First-principles data

G0W0 from r2SCAN, with spin-orbit coupling where it matters, averaged at 300 K, over all directions run on NaBC5 in P-6m2 finished: average electron effective mass (G0W0) = 0.16 mₑ
r2SCAN+rVV10 run on CaAs₂O₆ in #162, (21̄1̄2) surface finished: surface formation energy = 1.15 J m-2
r2SCAN+rVV10 run on KSc₂ZrO₂N₂ in #166 finished: B0 = 158 GPa
r2SCAN run on gadolinium gold titanium oxide (GdAuTi₂O₆) in #26 finished: magnetization M = 0.00 μ_B/atom
Meep, on r2SCAN with the gap of HSE06 run on HfGeBr₄Cl₂ in #1 finished: wire-grid PER at 193 nm = 39.5 dB, wire-grid polarizer transmittance at 193 nm = 29 %
r2SCAN run on Bi₄WO₈Te in #111, (102) surface finished: ionization potential = 5.46 eV
G0W0 from r2SCAN run on Ba₆Sn₂NBr in #14 finished: G0W0 onset of fast impact ionisation for electrons = 2.2 eV, hole energy at the onset of rapid impact ionization from G₀W₀ = 5.5 eV, G0W0 electron lifetime at 15 eV above the CBM = 0.35 fs, calculated G0W0 band gap used for the impact ionization rates = 1.07 eV
r2SCAN+U run on LiYVWO₆ in #86 finished: atomic volume = 10.8 Å3/atom
r2SCAN run on tin tungsten oxide (Sn₃WO₆) in #12, (100) surface finished: ionization potential = 6.28 eV
r2SCAN run on beta-MgMoO₄ finished: calculated Kane energy at the minimum direct band gap = 0.00 eV
Boltzmann equation in r2SCAN run on chalcopyrite BeSiAs₂ in #122 finished: wave-like tunneling fraction of the lattice thermal conductivity at room temperature from the Boltzmann transport equation with r2SCAN = 0.37 %, ratio of κL in the most conductive direction to that in the least conductive at room temperature (Boltzmann transport, r²SCAN) = 1.01, minimum principal component of κph(300 K) from the BTE at the r²SCAN level = 123.16 W m-1 K-1, average frequency-normalised phonon linewidth at room temperature (Boltzmann transport, r2SCAN) = 0.21 %, isotropic average of the lattice thermal conductivity tensor at room temperature (Boltzmann transport, r2SCAN meta-GGA) = 123.68 W m-1 K-1, mean phonon thermal conductivity κph at room temperature and 20 nm grain size calculated with the r2SCAN functional = 9 W m-1 K-1
r2SCAN+rVV10 run on Rb₂GeSbOS₃I in #4 finished: heat of formation = -1.10 eV per atom
PBEsol run on HfTi2Mo in F-43m (remark: the magnetic order is undecided) finished: largest atomic magnetic moment = 0.61 Bohr magnetons, μ_0M_s = 0.21 T, magnitude of the spin polarization at the Fermi level = 1 %, ferromagnetic stabilization energy relative to the lowest competing magnetic order = 1 meV per magnetic atom
r2SCAN run on CuAu-ordered Ga₀.₅Al₀.₅N in #115, temperature: 300 finished: κph ∥ c (300 K, BTE, r2SCAN) = 118.61 W m-1 K-1, r2SCAN isotope effect P = (κ_pure − κ_nat)/κ_nat on the lattice thermal conductivity at room temperature = 6.6 %
r2SCAN+rVV10 run on tin telluride (SnTe₂) in #164, (0001) surface finished: surface formation energy = 0.19 J m-2
r2SCAN run on C14 Laves phase DyMg₂ finished: fully quasi-harmonic mean linear thermal expansivity at room temperature computed with r2SCAN = 15.7 10⁻⁶/K, absolute ratio of negative- to positive-Grüneisen mode contributions to thermal expansion at room temperature, calculated with r²SCAN = 0.00 %, Young's modulus times the square of the r2SCAN mean linear thermal expansion coefficient at room temperature = 14.5 J/(m³ K²)
r2SCAN+U run on beryllium cobalt aluminum oxide (BeCoAlO₄) in #91 finished: B0 = 236 GPa
r2SCAN run on vanadium chromium carbide (VCr₂C₂) in #63 finished: heat of formation = -0.17 eV per atom
r2SCAN run on PdPtBe₂ intermetallic in #225 finished: atomic volume = 11.2 Å3/atom
r2SCAN+rVV10 run on strontium niobium oxide (Sr₂NbO₄) in #139 finished: modulus of rigidity (G) = 71 GPa, modulus of elasticity = 183 GPa
HSE06 run on chalcopyrite MgGeSb₂ finished: calculated energy gap = 1.00 eV
r2SCAN run on SrCuPF in #129 finished: magnetization M = 0.00 μ_B/atom
r2SCAN+rVV10 run on Cs₄Si₄Te₃Se₇ in #9, (100) surface finished: surface formation energy = 0.17 J m-2
r2SCAN+U run on niobium vanadium oxide (Nb₄VO₅) in #166 finished: atomic volume = 12.3 Å3/atom